Simulation summary

[DFT (r2SCAN)] tetragonal Ni₄ZrAs₂ in P4₂/mnm: volumetric mass density = 8.58 g/cm^3, ΔE vs. competing phases = -15 meV per atom, atomization energy per atom = 4.86 eV atom⁻¹, density of states at the Fermi energy = 0.74 per eV per atom
[DFT (r2SCAN)] tetragonal NbNiO₄ in I4₁md: theoretical band gap = 0.90 eV
[r2SCAN+D3] orthorhombic BaSbCl in Pnma: total magnetic moment per atom = 0.00 Bohr magnetons per atom
[DFT (r2SCAN)] rhombohedral Ag₇NiO₂ in R-3m: largest site-resolved magnetic moment = 0.74 Bohr magnetons, Js = 0.06 T, absolute spin polarisation at the Fermi level = 38 %, min(E_non-FM) − EFM = 4 meV per magnetic atom